{"compound": "isolated Li⁰–Mo⁰ atom pair", "system": "lowest electronic state found, the interaction energy over the bare nuclei's repulsion", "method": "scalar-relativistic r2SCAN", "remark": "not checked against measurements", "screening function Φ(R = 0.8 Å)": 0.0296, "screening function Φ(R = 0.9 Å)": 0.0214, "screening function Φ(R = 1 Å)": 0.0153, "screening function Φ(R = 1.1 Å)": 0.0111, "screening function Φ(R = 1.2 Å)": 0.00809, "screening function Φ(R = 1.3 Å)": 0.00612}
{"compound": "aluminum oxide Al₂O₃", "system": "recoiling Al atom, corundum structure, bonded to 6 O, 190-atom cell at 0 K, kicked about 3° off [10-10], 37° from pointing at a bonded neighbour, on a line that passes 0.6 Å from the Al atom 2.7 Å ahead", "method": "r2SCAN molecular dynamics", "remark": "not checked against measurements", "total formation energy of the relaxed defects left by a recoil of 88.7 eV [eV]": 7.78}
{"compound": "a single Ni adatom on Si(100)-(2×1), with one H on each dimer atom", "method": "transition-state theory on r2SCAN+rVV10", "remark": "this method missed its lab check on barriers; the search for paths was incomplete; the adatom is metastable, as it's lower once it enters or rearranges the surface; it lies within the top layers, so is no ordinary adatom", "per-path rate constant for hopping in the lowest-barrier direction at 25 °C [s⁻¹]": 1e-14, "per-path rate constant for hopping in the lowest-barrier direction at 100 °C [s⁻¹]": 2.9e-09, "per-path rate constant for hopping in the lowest-barrier direction at 250 °C [s⁻¹]": 0.0047, "per-path rate constant for hopping in the lowest-barrier direction at 400 °C [s⁻¹]": 13}
{"compound": "Ta", "space_group": "No. 229", "system": "Ru on Ta's site at the 1/2⟨111⟩ edge dislocation, Burgers vector 1/2⟨111⟩, line along ⟨112⟩, glide plane (110), one defect per 8.0 Å of line", "method": "GGA-PBEsol", "remark": "the same calculation in r2SCAN missed its lab check", "Eb to the dislocation, positive if attractive [eV]": 0.22}
{"compound": "low-density amorphous InGaZnO₄ (5.24 g/cm³)", "system": "O atom (bonded to 1 In, 1 Ga and 1 Zn; to 2 In and 1 Ga without the defect; 2.85 Å from the defect) at interstitial H (charge -1; as a hydroxyl; nearest metals Zn at 2.6 Å, In at 2.7 Å, In at 2.7 Å, Ga at 3.0 Å and Ga at 3.3 Å)", "method": "r²SCAN", "remark": "such values missed their lab check; a learned potential made the glass; metals trap two of the electrons, and in HSE06 such forms are almost never as stable as charge +1; includes a lasting rearrangement of the glass; the sign means little, as η is near 1", "¹⁷O quadrupole coupling constant (C_Q) [MHz]": 4.10, "asymmetry ηQ of the quadrupole coupling tensor": 0.92}
{"compound": "amorphous phase of In-Ga-Zn-O with 2:1:3 cation stoichiometry", "system": "In atom (neighbours O at 2.09, 2.13, 2.20, 2.23, 2.25 and 2.38 Å; nearest metal Zn at 2.89 Å; 3.42 Å from the defect) at an O vacancy (charge +1; the missing O was bonded to 2 In and 2 Zn; nearest metals Zn at 2.0 Å, In at 2.1 Å, In at 2.4 Å, Zn at 2.8 Å and In at 3.4 Å)", "method": "HSE06 on r2SCAN geometries", "remark": "a learned potential made the glass; it may ionize in a larger cell; this form is never the stable one in HSE06", "s-channel spin population in the atom's projector augmented-wave sphere [electrons]": 0.004, "p-orbital spin population in the atom's PAW sphere [electrons]": 0.001, "on-site d spin population (PAW sphere) [electrons]": 0.000}
{"compound": "ruthenium silicide Ru₂Si", "space_group": "No. 62", "system": "0.2 at.% excess Ru", "method": "RPBE + transition-state theory with r2SCAN vibrations", "remark": "the same calculation in r2SCAN missed its lab check on diffusion in compounds; a lower path may exist", "-d ln D/d(1/kBT) at 300 °C, D being the net-transport (not tracer) diffusivity of Si along a [eV]": 4.25, "log10 D_Si (cm²/s) at 100 °C, ∥ a, net transport, not tracer": -55.2, "log10 D_Si (cm²/s) at 300 °C, ∥ a, net transport, not tracer": -35.8, "log10 D_Si (cm²/s) at 400 °C, ∥ a, net transport, not tracer": -30.2}
{"compound": "zinc-blende BP", "space_group": "No. 216", "system": "N on the P site, neutral", "method": "r²SCAN", "N self-force constant (same in all directions) [eV/Å²]": 18.4}
{"compound": "gaseous TaO(OH)2⁺", "system": "singlet, cation of: dihydroxooxotantalum", "method": "ωB97X-D3(BJ)", "distance from the Ta centre to the nearest ligand O atom [angstrom]": 1.685, "longest centre–ligand distance r_max(Ta–O) [angstrom]": 1.843, "narrowest O–Ta–O angle [deg]": 108, "widest angle at tantalum between two Ta–O bonds [deg]": 109}
{"compound": "hydroxylated m-HfO₂(-111) slab with 2.3 singly coordinated and 2.3 bridge-bonded OH groups per nm² of surface", "system": "C atom (bonded to 2 H and 2 C; one of 2 alike) of intact adsorbed trimethyl(pyrrolidino)silane, coverage 0.76 per nm²", "method": "PBEsol ΔSCF on r2SCAN+rVV10 geometries", "remark": "not checked against measurements", "core-level C 1s binding-energy shift (relative to C bonded to 2 H and 2 C in gaseous SiMe3(NC4H8)) [eV]": -0.44}
{"compound": "gaseous CoCl2(C2H4)", "method": "ωB97M-V//PBE0-D3(BJ)", "energy of the broken-symmetry doublet relative to the quartet [kJ/mol]": 71.7}
{"compound": "isolated N⁰–Xe⁰ atom pair", "system": "lowest electronic state found, positive if the Xe end is positive", "method": "scalar-relativistic r2SCAN", "dipole at 0.5 Å internuclear separation [D]": 2.88, "dipole at 0.6 Å internuclear separation [D]": 0.86, "dipole at 0.7 Å internuclear separation [D]": -3.34, "dipole at 0.8 Å internuclear separation [D]": -2.27, "dipole at 0.9 Å internuclear separation [D]": -1.86, "dipole at 1 Å internuclear separation [D]": 0.54}
{"compound": "cation-deficient wurtzite ZnO with 2.08% of cation sites vacant to compensate Ti on 2.08% of cation sites", "system": "stress-free, one quasi-random Zn46TiO48 cell", "method": "r2SCAN+rVV10", "cell volume per cation [Å³]": 23.45, "lattice parameter ratio c/a": 1.609, "⟨u⟩": 0.3802}
{"compound": "V_O near the Al₂O₃/In₀.₅Ga₀.₅As(001) interface (As-terminated In₀.₅Ga₀.₅As)", "system": "1.0 Å into the amorphous Al2O3 from interface 1, the upper As-terminated (001) face of In0.5Ga0.5As against Al2O3, total charge 0, reaction: the O vacancy + H2 → 2 H on its cations", "method": "HSE06", "remark": "one path at one site in one model; not checked against measurements", "forward energy barrier [eV]": 0.63}
{"compound": "shorted metal-ferroelectric-metal structure of Pca2_1 Hf₀.₅Zr₀.₅O₂(001) with Mo(110) as top and bottom electrodes", "system": "8 cation planes thick, ordered alloy, bcc Mo strained to fit the film, abrupt single-domain model, polarization counted from cubic fluorite, with 1/2 O removed and 1/2 F added for each outermost cation at its top interface, polarized away from the top interface", "method": "r2SCAN+rVV10", "remark": "not checked against measurements", "P⊥(mid-film)/P⊥(bulk) [%]": 99}
{"compound": "C-doped polar orthorhombic ZrO₂ (Pca2₁) with C on 6.25% of cation sites", "system": "stress-free, one quasi-random Zr30C2O64 cell, single domain, axis 1 the long one and 3 along the polarization as counted from fluorite", "method": "GGA-PBEsol", "remark": "not checked against measurements", "piezoelectric stress coefficient e33 [C/m2]": -0.80, "piezoelectric stress coefficient e31 [C/m2]": -1.20, "piezoelectric stress coefficient e32 [C/m2]": -1.25, "piezoelectric stress coefficient e15 [C/m2]": -0.19, "piezoelectric stress coefficient e24 [C/m2]": 0.60}
{"compound": "tetragonal SrTiO3", "space_group": "I4/mcm", "system": "vacancy of O next to a vacancy of Ti, charge -1, spin 1/2, on the O site with 4 Sr and 2 Ti at a mean 2.49 Å, about C1 symmetry, nucleus: Sr with 11 O at 2.51 to 2.84 Å, 2.51 Å from the atom with the most spin", "method": "DD-PBE0 on HSE06 geometries", "remark": "this charge is never the stable one; some of the distortion may be the host's own", "⁸⁷Sr QCC (eQV_zz/h) [MHz]": -35.5, "integrated spin magnetization in the atom's Voronoi volume [electrons]": -0.004}
{"compound": "the reaction Rh(CH2CHCH2)3* → Rh(CH2CHCH2)2(CH2CCH2)* + H* on Si-terminated MnP-type RhSi(011) (axes b < a < c)", "method": "rev-vdW-DF2", "remark": "this method puts whole depositions too far uphill", "reaction energy relative to isolated adsorbed species, without coadsorbate interactions [eV]": -1.23}
{"compound": "ion-pair dissociation of gaseous SiS into Si⁺ and S⁻ by electron impact", "method": "PBE0-D3(BJ)//ωB97X-D3(BJ)", "remark": "not checked against measurements", "thermodynamic energy threshold E_thr at 0 K [eV]": 12.28}
{"compound": "the gas-phase dissociative ionization e⁻ + GeMe3(vinyl) → GeMe3 + C2H3⁺ + 2 e⁻", "method": "PBE0-D3(BJ)//ωB97X-D3(BJ)", "remark": "not checked against measurements", "thermodynamic energy threshold E_thr at 0 K [eV]": 12.36}
{"compound": "quartz (SiO₂)", "space_group": "No. 154", "system": "O vacancy, charge -1, spin 1/2, about C1 symmetry, nucleus: Si with 3 O at 1.67 to 1.70 Å and 1 Si at 2.43 Å, with the most spin", "method": "r2SCAN on HSE06 geometries", "remark": "a lower, rearranged state exists; the isotropic part lacks core polarization", "²⁹Si isotropic hyperfine coupling constant [MHz]": -644, "anisotropic ²⁹Si hyperfine constant b (A∥ = a + 2b) [MHz]": -31.7}
{"compound": "P on the Si site at the (110) twin boundary in MnP-type NiSi", "system": "2.94 solute atoms per nm²", "method": "PBEsol + Landauer transport", "remark": "the same calculation in r2SCAN missed its lab check on pure metals' clean boundaries; may not be converged", "ΔRA relative to the clean boundary [fΩ m²]": 0.040, "resistance-area product [fΩ m²]": 1.19, "mean reflection coefficient for electrons [%]": 42.3, "Landauer conductance per unit cross-sectional area [×10¹⁵ S/m²]": 0.3560}
{"compound": "TiAl", "space_group": "P4/mmm", "system": "B trapped at a vacancy of Ti, B next to 4 Ti and 8 Al, including the vacancy's formation, B taken from B2H6 with release of H2, removed Ti referred to the pure element", "method": "PBEsol on rescaled r2SCAN geometries", "remark": "not checked against measurements; run without spin, though r2SCAN would give the crystal moments; it has a very soft mode at the vacancy, so its vibrations are rough", "dissolution energy with r2SCAN zero-point correction [eV]": 1.33}
{"compound": "oxygen vacancy (V_O) close to the interface between amorphous HfO₂ and amorphous InGaZnO₄", "system": "1.5 Å into the amorphous HfO2 from interface 2, total charge 0, reaction: the O vacancy + H2 → 2 H on its cations", "method": "RPBE", "remark": "one path at one site in one model; not checked against measurements", "reverse barrier [eV]": 0.87}